Calculated properties

rev-vdW-DF2 predicts that the band of the O-H stretch of hydrogen-bonded OH bonded to two Hf (the higher in wavenumber of 2 such; one mode per cell) at the reacting site before the step O-H* + O-MoO2Cl* → (O)2MoO2* + HCl (earlier: MoO2Cl2 binds at O-H and loses Cl as HCl) on hydroxylated (1̄11)-oriented monoclinic HfO₂ surface with 2.3 × 10¹⁴ terminal and 2.3 × 10¹⁴ bridging OH per cm² (computational cell 1.3 nm² in area) (remark: not checked against measurements; other bonds also changed, which the equation doesn't show) has an infrared intensity (per cell, field normal to the surface) of 26 km/mol.

r²SCAN+rVV10 gives the band of the antisymmetric C-H stretch of CH3 bonded to C (6 modes per cell) at the reacting site before the step O-SiH2(NHtBu)* + H2O → O-SiH2(OH)* + tBuNH2 (earlier: SiH2(NHtBu)2 binds at O-H and loses NHtBu as tBuNH2) on amorphous InGaZnO₄ with 6.9 OH/nm² (computational cell 1.2 nm² in area) (remark: not checked against measurements; one small patch, and a learned potential made the glass) an infrared intensity (per cell, field normal to the surface) of 40 km/mol.

GGA-PBEsol gives the band of the antisymmetric Si-O stretch of O bonded to C and Si (one mode per cell) at the reacting site after the step O-H* + SiPh(OMe)3 → O-SiPh(OMe)2* + MeOH on hydroxylated α-Al2O3(0001), with 15.3 bridging OH per nm² (1.4 nm² cell) (remark: not checked against measurements; the product may have lower forms; rough, from few k-points) an infrared intensity (per cell, summed over both in-plane directions) of 480 km/mol.

r²SCAN+rVV10 gives the band of the C-C stretch of CH bonded to two C and W (mixed with the bend of CH bonded to two C and two W; bend of CH bonded to two C and W; the highest in wavenumber of 3 such; one mode per cell) at the reacting site after the step aniline → NHPh* + H* (aniline dissociates at a bond to H) on pristine W(110) (computational cell 1.1 nm² in area) (remark: not checked against measurements; the product may have lower forms) an infrared intensity (per cell, field normal to the surface) of 0.0 km/mol.

GGA-PBEsol predicts that the band of the Si-Cl stretch of Cl bonded to Si (one mode per cell) at the reacting site after the step HfCl4 → HfCl3* + Cl* on bare Si(100), with buckled dimers (p(2×2)) (1.2 nm² cell) (remark: not checked against measurements; the product may have lower forms; rough, from few k-points) has an infrared intensity (per cell, summed over both in-plane directions) of 37 km/mol.

r²SCAN+rVV10 gives the band of the bend of OH bonded to Hf and two La (the 2nd highest in wavenumber of 4 such; one mode per cell) at the reacting site before the step O-HfCl3* + H2O → O-HfCl2(OH)* + HCl (earlier: HfCl4 binds at O-H and loses Cl as HCl) on hydroxylated hexagonal La₂O₃(0001) surface with 10.0 OH/nm² (computational cell 1.2 nm² in area) (remark: not checked against measurements; one of several forms of this termination) an infrared intensity (per cell, field normal to the surface) of 19 km/mol.

rev-vdW-DF2 predicts that the band of the O-H stretch of hydrogen-bonded OH2 bonded to La (one mode per cell) at the reacting site after the step La-O-H* + Hf(NMe2)4 → La-O-Hf(NMe2)3* + HNMe2 (earlier: LaCp3 binds at O-H and loses Cp as CpH, then H2O replaces the grafted group's Cp with OH, releasing CpH (twice)) on α-cristobalite SiO₂(101) with a single-silanol density of 4.9 nm⁻² (computational cell 1.6 nm² in area) (remark: not checked against measurements; other bonds also changed, which the equation doesn't show; the product may have lower forms) has an infrared intensity (per cell, field normal to the surface) of 310 km/mol.

r²SCAN+rVV10 predicts that the band of the antisymmetric deformation of CH3 bonded to O (2 modes per cell) at the reacting site before the step OMe* + H* → MeOH (earlier: MeOH dissociates at a bond to H) on pristine Rh(111) (computational cell 1.0 nm² in area) (remark: not checked against measurements) has an infrared intensity (per cell, field normal to the surface) of 0.0 km/mol.

HSE06-D3(BJ) predicts that the band of the symmetric C-H stretch of CH3 bonded to Si (2 modes per cell) at the reacting site after the step SiMe3(NMe2) → SiMe3* + NMe2* on adsorbate-free MgO(100) (computational cell 1.4 nm² in area) (remark: not checked against measurements; the product may have lower forms) has an infrared intensity (per cell, field normal to the surface) of 0.6 km/mol.

r²SCAN+rVV10 predicts that the band of the rock of CH3 bonded to C (mixed with the C-C stretch of CH3 bonded to C; the highest in wavenumber of 8 such; 2 modes per cell) at the reacting site after the step SiH3(NiPr2) → SiH3* + NiPr2* on bare Mo(110) (1.1 nm² cell) (remark: not checked against measurements; the product may have lower forms) has an infrared intensity (per cell, field normal to the surface) of 6.8 km/mol.

rev-vdW-DF2 gives the band of the antisymmetric C-H stretch of CH3 bonded to N (the 2nd highest in wavenumber of 3 such; one mode per cell) at the reacting site after the step O-H* + Hf(NEtMe)4 → O-Hf(NEtMe)3* + HNEtMe on Ge(100)-(2×1), with one OH and one H on each dimer, and every OH on the same side of the row (1.3 nm² cell) (remark: not checked against measurements; the product may have lower forms) an infrared intensity (per cell, field normal to the surface) of 0.0 km/mol.

r²SCAN+rVV10 predicts that the band of the in-plane vibration of H bonded to three Ru (the higher in wavenumber of 2 such; 2 modes per cell) at the reacting site after the step H2 → H* + H* (H2 dissociates at a bond to H) on (2×2)-O/Ru(0001), 0.25 ML in hcp hollow sites (computational cell 1.0 nm² in area) (remark: not checked against measurements; the product may have lower forms) has an infrared intensity (per cell, field normal to the surface) of 0.0 km/mol.

rev-vdW-DF2 gives the band of the skeletal bend at N bonded to two C and two Ir (mixed with the antisymmetric Ir-N stretch of N bonded to two C and two Ir; skeletal bend at Ir bonded to 9 Ir and N; the 2nd highest in wavenumber of 3 such; one mode per cell) at the reacting site before the step NMe2* + H* → HNMe2 (earlier: HNMe2 dissociates at a bond to H) on pristine Ir(111) (computational cell 1.0 nm² in area) (remark: not checked against measurements) an infrared intensity (per cell, field normal to the surface) of 0.0 km/mol.

GGA-PBEsol gives the band of the Si-O stretch of OH bonded to Si (mixed with the bend of OH bonded to Si; motion of the slab's own bonds; 2 modes per cell) at the reacting site after the step O-H* + SiMe3(NMe2) → O-SiMe3* + HNMe2 on Si0.5Ge0.5(100), with OH on each dimer's Si and H on its Ge, on alternate sides of the row (1.2 nm² cell) (remark: not checked against measurements; one random arrangement of the alloy; the product may have lower forms) an infrared intensity (per cell, field normal to the surface) of 100 km/mol.

r²SCAN+rVV10 predicts that the band of the N-H stretch of hydrogen-bonded NH2 bonded to Hf and Si (one mode per cell) at the reacting site before the step N-HfCl(NH2)2* + NH3 → N-Hf(NH2)3* + HCl (earlier: HfCl4 binds at N-H and loses Cl as HCl, then NH3 replaces the grafted group's Cl with NH2, releasing HCl (twice)) on NH₂/NH-terminated β-Si₃N₄(0001) (6.0 NH₂ nm⁻², 6.0 NH nm⁻²) (computational cell 1.5 nm² in area) (remark: not checked against measurements) has an infrared intensity (per cell, field normal to the surface) of 13 km/mol.

rev-vdW-DF2 predicts that the band of the O-H stretch of OH bonded to Zn (one mode per cell) at the reacting site after the step O-H* + HfCl4 → O-HfCl3* + HCl on hydroxylated wurtzite ZnO(0001) (5.6 bridging OH/nm²) (computational cell 1.1 nm² in area) (remark: not checked against measurements; the slab has an unscreened polarization field; the product may have lower forms) has an infrared intensity (per cell, field normal to the surface) of 2.6 km/mol.